Simulation summary

HfZrO4 in Pc, Ta on Hf's site next to a vacancy of O, polar orthorhombic phase, Hf and Zr in alternate (001) planes, charge 0, spin 1/2, on the O site with 2 Hf and 2 Zr at a mean 2.19 Å, about C1 symmetry, nucleus: Ta with 6 O at 2.03 to 2.18 Å, part of the defect and with the most spin by DD-PBE0 on HSE06 geometries (remark: transition-metal guests' couplings missed their lab check; much of the isotropic part may be the PAW potential's error; the PAW potential made test molecules' isotropic parts too large; the orbital term is left out, and may be large; the isotropic part lacks core polarization) => ¹⁸¹Ta isotropic hyperfine constant a -322 MHz